Calculated properties

With SG4, we obtain for hexagonal N2 W1 Zn1 [P6$_{3}$mc] a mean density of states in a window of roughly ±0.4 eV centred on E$_{F}$ of 0.055 states/eV per atom.